When Cs16Ag8Bi7IBr48 [I4/m] is calculated with HSEsol, the computed energy band gap is 0.9 eV.
We ran r2SCAN+rVV10 on CsNi20Sn4Te8 [#65] and found that its D_calc is 6.84 g/cm3, its E_compound − E_competing phases is 21 meV per atom, its crystal binding energy relative to isolated atoms is 4.26 eV/atom and its electronic density of states at the Fermi level N(E_F) is 0.51 per eV per atom.
When Ti6PdZn [Pmna] is calculated with r2SCAN+rVV10, the modulus of rigidity (G) is 58 GPa and the elastic modulus (E) is 152 GPa.
When tungstic oxide [#184] is calculated with r2SCAN meta-GGA, the total magnetic moment per atom is 0.0 μB per atom.